Computed values

rhombohedral ZrTaC2 (zirconium tantalum carbide) [R-3m, #166] (-2% [0001] uniaxial strain) was studied in PBEsol, where its volume equals 11.6 Å^3/atom.
A 2D sheet of ordered ZrS1.5Se0.5 was studied in PBEsol, where its E_f equals -1.52 eV/atom.
MnPSe3 [R-3] (+4.5% shear strain between [11-20] and [1-100]) was studied in LDA, where its me* equals 1.43 m₀.
GaAlP2 [P3m1] was studied in SevenNet-l3i5 (machine-learned potential), where its E_f equals -0.53 eV/atom.